Simulation summary

Calculations on Ge_Si–V_Si in beta-silicon nitride [No. 176] (-2 charge state, on the 3-fold coordinated N site (N–Si = 1.73 Å)) with r²SCAN yield a Bader charge of one N atom 5.0 Å from the defect center of -2.34 e.
Calculations on migration of the N interstitial in cubic purple plague [No. 225] (at the top of the highest barrier on the 3D diffusion pathway, 2 Al and 1 Au neighboring N) with r²SCAN yield a N Bader charge of -1.83 e and a nitrogen atomic volume V from Bader partitioning of 15.2 Å3.
Calculations on an N atom (in C2H6NSn; bonded to 2 C and Sn) of reacted Sn(NMe2)4 (split into C2H6NSn (on Si and Ti), 2 × C2H6N (on Ti) and C2H6N (on Si)) on clean C54-TiSi2(001) slab (adsorbed at an areal density of 0.64/nm²) with r2SCAN on r2SCAN+rVV10 geometries (remark: the thin slab distorts; the surface is metastable, as it has a lower form; other products may be lower) yield a Bader charge on N in the ground state of -1.26 e, a Bader charge on N in the core-hole state, including the charge of the hole of -1.18 e and a Bader electron gain ΔN of the adsorbate in response to core ionization (overestimates the transferred charge) of 0.62.
With r2SCAN on r2SCAN+rVV10 geometries, we obtain for an N atom (in C3H9AlNO; bonded to 2 H and Al; accepting an H bond from O) of the adsorbed product of the step O-AlMe(OiPr)* + NH3 → O-Al(NH2)(OiPr)* + CH4 (earlier: AlMe2(OiPr) monomer binds at O-H and loses Me as CH4) on α-cristobalite SiO2(101) with 4.9 Q³ silanols/nm² (adsorbed at an areal density of 0.61/nm²) (remark: the product may have lower forms) a Bader charge on N in the ground state of -1.57 e, a Bader charge on N in the core-hole state, including the charge of the hole of -1.37 e and a Bader electron gain ΔN of the adsorbate in response to core ionization (overestimates the transferred charge) of 0.13.
Calculations on brittle cleavage on a (10-10) plane containing an interstitial nitrogen layer in hexagonal aluminum nitride [No. 186] (wurtzite structure, 1.62 N per nm² or 1 per 4 primitive cells of the plane, neutral cell, cut between atomic planes 1.79 Å apart, with Al and N outermost on both sides, with N in the crystal before cleaving) with r²SCAN yield a N Bader charge of -1.42 e, a d_min(N-N) of 1.376 angstrom, a magnetic moment on the N atom of 0.18 μB and an expansion perpendicular to the sheet of 0.13 angstrom.
Calculations on an N atom (bonded to O and Co, and to Si of the surface) of intact adsorbed Co(CO)3(NO) on clean Si(100)-p(2×2) with buckled dimers (adsorbed at an areal density of 0.85/nm²) with r2SCAN on r2SCAN+rVV10 geometries yield a Bader charge on N in the ground state of -0.94 e.
Calculations on an N atom (bonded to 3 H, and to Rh of the surface) of intact adsorbed NH3 on clean (111) surface of rhodium (adsorbed at an areal density of 1.01/nm²) with r2SCAN on r2SCAN+rVV10 geometries yield a Bader charge on N in the ground state of -1.20 e, a Bader charge on N in the core-hole state, including the charge of the hole of -1.36 e and a Bader electron gain ΔN of the adsorbate in response to core ionization (overestimates the transferred charge) of 0.50.
Calculations on an N atom (bonded to N and C) of intact adsorbed benzotriazole on pristine α-Al2O3(0001) (adsorbed at an areal density of 0.73/nm²) with r2SCAN on r2SCAN+rVV10 geometries yield a Bader charge on N in the ground state of -0.56 e.
With r2SCAN on r2SCAN+rVV10 geometries, we obtain for an N atom (in C6H20N3Sn, which has no bond to the surface; bonded to 2 C and Sn) of reacted Sn(NMe2)4 (split into C6H20N3Sn (with H2 from the slab, with no bond to the surface) and C2H7N (with H from the slab, with no bond to the surface)) on TiN(111) with a complete O monolayer at the would-be N positions and 1/3 ML of H bound to O (adsorbed at an areal density of 1.08/nm²) (remark: an idealized termination; other products may be lower) a Bader charge on N in the ground state of -1.29 e.
Calculations on an N atom (bonded to 2 C and Ti, and to Ga of the surface) of intact adsorbed Ti(NMe2)4 on amorphous InGaZnO4 surface at a coverage of 6.9 OH per nm² (adsorbed at an areal density of 0.86/nm²) with r2SCAN on r2SCAN+rVV10 geometries (remark: one small patch, and a learned potential made the glass; the surface is metastable, as it has a lower form) yield a Bader charge on N in the ground state of -1.25 e, a Bader charge on N in the core-hole state, including the charge of the hole of -1.20 e and a Bader electron gain ΔN of the adsorbate in response to core ionization (overestimates the transferred charge) of 0.23.
Calculations on As_N–As_N in wurtzite gallium nitride (charge 0, atom: N with 4 Ga at 1.91 to 1.95 Å, 3.4 Å from the defect) with r²SCAN yield a ground-state Bader charge of N of -1.61 e and a N Bader charge variation ΔQ with respect to the perfect lattice of 0.00 e.
Calculations on an N atom (bonded to 2 C and Hf, and to Hf of the surface) of intact adsorbed Hf(NMe2)4 on amorphous HfO2 with 6.7 OH per nm² (coverage 0.84 per nm²) with r2SCAN on r2SCAN+rVV10 geometries (remark: one small patch, and a learned potential made the glass; at best metastable, as a reacted form is lower; a bond of the surface opens) yield a Bader charge on N in the ground state of -1.31 e, a Bader charge on N in the core-hole state, including the charge of the hole of -1.21 e and a Bader electron gain ΔN of the adsorbate in response to core ionization (overestimates the transferred charge) of 0.16.
With r2SCAN on r2SCAN+rVV10 geometries, we obtain for an N atom (in C6H18HfN3; bonded to 2 C and Hf) of the adsorbed product of the step O-H* + Hf(NMe2)4 → O-Hf(NMe2)3* + HNMe2 on hydroxyl-covered wurtzite-type ZnO(0001) bearing 5.6 bridge-bonded OH groups per square nanometer (adsorbed at an areal density of 0.92/nm²) (remark: the slab has an unscreened polarization field; the product may have lower forms) a Bader charge on N in the ground state of -1.30 e, a Bader charge on N in the core-hole state, including the charge of the hole of -1.21 e and a Bader electron gain ΔN of the adsorbate in response to core ionization (overestimates the transferred charge) of 0.23.
With r2SCAN on r2SCAN+rVV10 geometries, we obtain for an N atom (bonded to 2 C and Sn, and to Ru of the surface; one of 2 alike) of intact adsorbed Sn(NMe2)4 on clean (0001) surface of ruthenium (adsorbed at an areal density of 0.99/nm²) (remark: partly dissociated, with a bond stretched by over 18%; at best metastable, as a reacted form is lower) a Bader charge on N in the ground state of -1.16 e, a Bader charge on N in the core-hole state, including the charge of the hole of -1.17 e and a Bader electron gain ΔN of the adsorbate in response to core ionization (overestimates the transferred charge) of 0.72.
With r²SCAN, we obtain for a vacancy of O in Si2N2O [Cmc21] (charge 0, atom: N with 3 Si at 1.73 to 1.76 Å, 2.5 Å from the defect) (remark: the vacancy's electrons may be shared out unevenly) a ground-state Bader charge of N of -2.30 e and a N Bader charge variation ΔQ with respect to the perfect lattice of 0.01 e.
Calculations on an N atom (bonded to 2 C and Sn, and to Ir of the surface; one of 2 alike) of intact adsorbed Sn(NMe2)4 on 0.25 ML O(fcc)/Ir(111)-(2×2) (adsorbed at an areal density of 0.98/nm²) with r2SCAN on r2SCAN+rVV10 geometries (remark: partly dissociated, with a bond stretched by over 18%) yield a Bader charge on N in the ground state of -1.09 e, a Bader charge on N in the core-hole state, including the charge of the hole of -1.12 e and a Bader electron gain ΔN of the adsorbate in response to core ionization (overestimates the transferred charge) of 0.76.